Calculated properties

When the insertion channel of the gas-phase SiF2 + MoO2I2 reaction leading to MoO2(SiF2I)I is calculated with CCSD(T)//ωB97X-D3(BJ) (remark: the same calculation in ωB97M-V missed its lab check on transition metals' reaction enthalpies; a species has a lower, rearranged form), the enthalpy of reaction at 298 K is -81.5 kJ/mol.

When the gas-phase oxidative addition Ir(hfac)(CO)2 + H2 → IrH2(hfac)(CO)2 (hfac: hexafluoroacetylacetonate) is calculated with PBE0-D3(BJ)//ωB97X-D3(BJ) (remark: the same calculation in ωB97M-V missed its lab check on transition metals' reaction enthalpies), the enthalpy of reaction at 298 K is -7.5 kJ/mol.

When the gas-phase reaction MoO2Br2 + SiH3NHSiH3 → MoO(N(SiH3)2)(OH)Br2 (second reactant: a molecular model of an imide bridge; surface modeled: silicon nitride) is calculated with PBE0-D3(BJ)//ωB97X-D3(BJ) (remark: not checked against measurements), the enthalpy of reaction at 298 K is 1.0 kJ/mol.

When the gas-phase reaction (CH3)3CNH2 → CH3C(CH3)CH3 + NH2 is calculated with r2SCAN+rVV10//PBE0-D3(BJ) (remark: not checked against measurements), the reaction enthalpy at 298 K is 320.0 kJ/mol.

We ran ωB97M(2)//PBE0-D3(BJ) on the gas-phase reaction Sr(OiPr)2 → Sr(OH)(OiPr) + propene (remark: not checked against measurements) and found that its reaction enthalpy at 298 K is 62.9 kJ/mol.

We ran rev-vdW-DF2//PBE0-D3(BJ) on the gas-phase reaction SiCl3N(C(CH3)(NCH3))(CH3) → CH3NC(CH3)NCH2 + SiHCl3 (remark: not checked against measurements) and found that its reaction enthalpy at 298 K is 200.4 kJ/mol.

When the gas-phase silylation Pt(MeCp)(CH3)3 + SiH4 → Pt(SiH3)(CH3)3 + MeCpH (MeCpH: 1-methylcyclopentadiene) is calculated with ωB97M-V//ωB97X-D3(BJ) (remark: not checked against measurements; a species has a lower, rearranged form), the enthalpy of reaction at 298 K is 79.5 kJ/mol, the Gibbs free energy change for the reaction at 100 °C and 1 bar is 60.3 kJ/mol, the Gibbs free energy change for the reaction at 200 °C and 1 bar is 54.9 kJ/mol, the Gibbs free energy change for the reaction at 300 °C and 1 bar is 49.5 kJ/mol and the Gibbs free energy change for the reaction at 400 °C and 1 bar is 44.1 kJ/mol.

We ran ωB97M-V//PBE0-D3(BJ) on the gas-phase reaction NiCl2 + NH3 → NiCl(NH2) + HCl (remark: not checked against measurements) and found that its reaction enthalpy at 298 K is 83.2 kJ/mol, its Gibbs free energy of reaction at 298 K and 1 bar is 80 kJ/mol, its Gibbs free energy of reaction at 500 K and 1 bar is 77 kJ/mol and its Gibbs free energy of reaction at 700 K and 1 bar is 73 kJ/mol.

When the gas-phase reaction Zn(C2H5)F → ZnF + C2H5 is calculated with optB88-vdW//PBE0-D3(BJ) (remark: not checked against measurements), the reaction enthalpy at 298 K is 280.1 kJ/mol.

When the gas-phase ligand exchange Pt(acac)2 + SiH2Cl2 → Pt(acac)Cl + SiH2ClOC(CH3)(CHC(CH3)(O)) (acac: acetylacetonate) is calculated with PW6B95-D3(BJ)//ωB97X-D3(BJ) (remark: not checked against measurements), the enthalpy of reaction at 298 K is 121.9 kJ/mol.

When the gas-phase reaction SiCl3CH2CHCH2 → SiCl3CHCHCH2 + H is calculated with RPBE//PBE0-D3(BJ) (remark: not checked against measurements), the reaction enthalpy at 298 K is 325.3 kJ/mol.

When the gas-phase reaction CH3C(CH3)NH → CH3C(CH3)N + H is calculated with ωB97M-V//PBE0-D3(BJ) (remark: not checked against measurements), the reaction enthalpy at 298 K is 377.3 kJ/mol.

We ran PW6B95-D3(BJ)//ωB97X-D3(BJ) on the gas-phase reaction Al(CH3CH(CH3)O)(CH3)2 + SiH(NH2)3 → AlH(CH3CH(CH3)O)(CH3) + Si(CH3)(NH2)3 (second reactant: a molecular model of a hydride on nitride; surface modeled: silicon nitride) (remark: not checked against measurements; the pair has a much lower bound form, so the molecule may stay on the site instead) and found that its enthalpy of reaction at 298 K is -2.2 kJ/mol.

We ran CCSD(T)//PBE0-D3(BJ) on the gas-phase reaction AlCl3 → AlCl2 + Cl (remark: not checked against measurements) and found that its reaction enthalpy at 298 K is 479.2 kJ/mol.

When the gas-phase reaction Al(CH3CH(CH3)O)(CH3)2 + Si(NH2)(OSiH3)3 → Al(NHSi(OSiH3)3)(CH3CH(CH3)O)(CH3) + CH4 (second reactant: a molecular model of an amino group on oxide; surface modeled: silicon oxynitride) is calculated with r2SCAN-D4//ωB97X-D3(BJ) (remark: not checked against measurements; the new group bends back onto the metal, which a surface may not allow), the enthalpy of reaction at 298 K is -136.5 kJ/mol.

When the gas-phase reaction MoOF4 → MoOF3 + F is calculated with ωB97M-V//PBE0-D3(BJ), the reaction enthalpy at 298 K is 416.6 kJ/mol.

When the gas-phase ligand exchange Zn(CH3)2 + SiH3N(CH3)2 → Zn(N(CH3)2)(CH3) + SiH3CH3 is calculated with CCSD(T)//ωB97X-D3(BJ) (remark: not checked against measurements), the enthalpy of reaction at 298 K is 19.1 kJ/mol.

We ran r2SCAN-D4//PBE0-D3(BJ) on the gas-phase reaction Hf(OMe)3(OiPr) → HfH(OMe)3 + Me2CO (remark: not checked against measurements) and found that its reaction enthalpy at 298 K is 210.5 kJ/mol.

We ran PBE0-D3(BJ) on the gas-phase reaction CHCCHCCF2 → CHCCHCCF + F (remark: not checked against measurements) and found that its reaction enthalpy at 298 K is 445.2 kJ/mol and its ΔrS at 298 K, 1 bar is 148 J/(mol K).

We ran CCSD(T)//ωB97X-D3(BJ) on the gas-phase oxidative addition PtCl2(CO) + CH3CH2I → Pt(C2H5)Cl2I(CO) (remark: the same calculation in ωB97M-V missed its lab check on transition metals' reaction enthalpies) and found that its enthalpy of reaction at 298 K is -84.1 kJ/mol.

We ran r2SCAN-D4//ωB97X-D3(BJ) on the gas-phase reaction Si(CH3)2(N(CH3)2)2 + SiCl(OSiH3)3 → SiCl(CH3)2(N(CH3)2) + Si(OSiH3)3(N(CH3)2) (second reactant: a molecular model of a chloride; surface modeled: silica) (remark: not checked against measurements) and found that its enthalpy of reaction at 298 K is -26.4 kJ/mol.

We ran PBE0-D3(BJ) on the gas-phase reaction V(NHMe)4 → VH(NHMe)3 + HN=CH2 (remark: not checked against measurements) and found that its reaction enthalpy at 298 K is 214.3 kJ/mol and its molar reaction entropy Δ_rS_m at 298 K and 1 bar is 188 J/(mol K).

We ran ωB97M-V//PBE0-D3(BJ) on the gas-phase reaction cyclo[CH(CH2CH3)CH2CH2CH2CH2CH2] → cyclo[C(CHCH3)CH2CH2CH2CH2CH2] + H2 (remark: not checked against measurements) and found that its reaction enthalpy at 298 K is 119.8 kJ/mol.

We ran ωB97M-V//PBE0-D3(BJ) on the gas-phase reaction Si(tBu)(OMe)3 → SiH(OMe)3 + Me2C=CH2 (remark: not checked against measurements) and found that its reaction enthalpy at 298 K is 113.5 kJ/mol, its Gibbs free energy of reaction at 298 K and 1 bar is 58 kJ/mol, its Gibbs free energy of reaction at 500 K and 1 bar is 21 kJ/mol and its Gibbs free energy of reaction at 700 K and 1 bar is -17 kJ/mol.